At the PBEsol ΔSCF on r2SCAN+rVV10 geometries level, a Br atom (bonded to Ir of the surface) of adsorbed atomic Br on Ir(111), with a quarter layer of O in fcc hollows (2×2) (coverage 0.98 per nm²) shows a core-level Br 3d5/2 binding energy (from the Fermi level, calibrated to one measured line) of 67.51 eV.

According to r2SCAN ΔSCF on r2SCAN+rVV10 geometries, a Br atom (in Br2Sb; bonded to Sb; one of 2 alike) of the adsorbed product of the step O-H* + SbBr3 → O-SbBr2* + HBr on (101) surface of α-cristobalite SiO2 with a single-silanol density of 4.9 nm⁻² (adsorbed at a surface density of 0.61 × 10¹⁴ per cm²) (remark: its lab check passed, but had no case like this; the product may have lower forms; less sure, as electrons probably drifted into a level that the hole pulls down) has a core-level Br 3d5/2 binding energy (from the vacuum level of the adsorbate-free surface, calibrated to one measured line) of 74.89 eV.

According to r2SCAN ΔSCF on r2SCAN+rVV10 geometries, a Br atom (bonded to Hf, and to 3 Co of the surface; one of 2 alike) of intact adsorbed HfBr4 on bare Co(0001) slab (adsorbed at a surface density of 1.19 × 10¹⁴ per cm²) (remark: its lab check passed, but had no case like this) has a core-level Br 3d5/2 binding energy (from the Fermi level, calibrated to one measured line) of 69.42 eV.

According to r2SCAN ΔSCF on r2SCAN+rVV10 geometries, a Br atom (bonded to Ti, and to 2 Ru of the surface; Br-Ti 2.61 Å, Br-surface Ru 2.60 to 2.75 Å) of intact adsorbed TiBr4 on Ru(0001) with one hcp-bound O atom per four top-layer Ru atoms (2×2 periodicity) (adsorbed at a surface density of 0.99 × 10¹⁴ per cm²) (remark: its lab check passed, but had no case like this; partly dissociated, with a bond stretched by over 18%; at best metastable, as a reacted form is lower; a bond of the surface opens) has a core-level Br 3d5/2 binding energy (from the Fermi level, calibrated to one measured line) of 69.40 eV.

According to PBEsol ΔSCF on r2SCAN+rVV10 geometries, a Br atom (bonded to Si of the surface) of reacted HBr (split into Br (on Si) and H (on Si)) on clean silicon (111) surface with its 2×2 adatom–rest-atom reconstruction (adsorbed at a surface density of 0.65 × 10¹⁴ per cm²) (remark: its lab check passed, but had no case like this; the real surface's full reconstruction is left out; other products may be lower) has a core-level Br 3d5/2 binding energy (from the vacuum level of the adsorbate-free surface, calibrated to one measured line) of 73.89 eV.

At the PBEsol ΔSCF on r2SCAN+rVV10 geometries level, a Br atom (in Br3Zr; bonded to Zr) of the adsorbed product of the step O-H* + ZrBr4 → O-ZrBr3* + HBr on hydroxylated monoclinic ZrO2(-111), with 4.5 bridging OH per nm² (coverage 0.75 per nm²) (remark: its lab check passed, but had no case like this; the product may have lower forms) shows a core-level Br 3d5/2 binding energy (from the vacuum level of the adsorbate-free surface, calibrated to one measured line) of 73.42 eV.

At the r2SCAN ΔSCF on r2SCAN+rVV10 geometries level, a Br atom (bonded to Si, and to Ti of the surface; one of 4 alike) of intact adsorbed SiBr4 on clean TiN(100) (adsorbed at a surface density of 0.86 × 10¹⁴ per cm²) (remark: its lab check passed, but had no case like this; partly dissociated, with a bond stretched by over 18%; at best metastable, as a reacted form is lower) shows a core-level Br 3d5/2 binding energy (from the Fermi level, calibrated to one measured line) of 68.68 eV.